DFT results

When Pa(101) grown on Pt3Te4(0001) is calculated with r²SCAN+rVV10, the work of separation is 2.07 J/m², the shortest distance across is 2.97 Å and the contact potential is -1.23 eV.

When ErSi on a BP(001) substrate is calculated with r2SCAN meta-GGA, the interface energy is 0.71 J/m².

We ran r²SCAN+rVV10 on P-3m1 Ag2BaS2(0001) on Pm-3m SrTiO3(110) and found that its work of separation is 0.62 J/m², its shortest distance across is 2.27 Å and its interface dipole is 0.18 eV.

We ran r²SCAN+rVV10 on Pca21 HfO2(100) on R-3m Ge4As2Te7(0001) and found that its work of separation is 0.23 J/m², its shortest distance across is 3.03 Å and its interface dipole is 0.41 eV.

When Ir2Si on a 4H-SiC(0001) substrate is calculated with r2SCAN meta-GGA, the interface energy is 1.10 J/m².

When Pm-3m YPd3(111) on R3m MoS2(0001) is calculated with r²SCAN+rVV10, the shortest distance across is 2.51 Å and the interface dipole is -0.79 eV.

We ran r2SCAN meta-GGA on MgLa on a CdZnTe2(001) substrate and found that its interface energy is -1.72 J/m².

When a film of Ba2ZrS4(001) on MgF2(110) is calculated with r²SCAN+rVV10 with HSE06 band edges, the valence offset (film less substrate) is 5.45 eV and the conduction offset (film less substrate) is -2.82 eV.